one-shot HSE06 on r²SCAN+rVV10 orbitals and geometries run on unsupported 6-cation-layer HfO2 (101) slab cleaved from the tetragonal P42/nmc phase, indexed on a 3.6 × 3.6 × 5.2 Å cell, bare, doped with 1 Al for Hf and 1 interstitial H per 45 Å² cell, dopants in the second cation layer (remark: not checked against measurements; the doped film is only metastable) finished: energy to incorporate Al from α-Al₂O₃ and H2O while expelling monoclinic HfO2 = 0.706 eV per Al
r²SCAN+rVV10 run on unsupported 6-cation-layer ZrO2 (101) slab cleaved from the tetragonal P42/nmc phase, indexed on a 3.6 × 3.6 × 5.2 Å cell, bare, doped with 1 Al for Zr and 1 interstitial H per 45 Å² cell, dopants in the middle layers (remark: not checked against measurements; the doped film is only metastable) finished: energy to incorporate Al from α-Al₂O₃ and H2O while expelling monoclinic ZrO2 = 1.270 eV per Al, magnitude of the change in the vacuum-level step ΔE_vac due to doping = 0.11 eV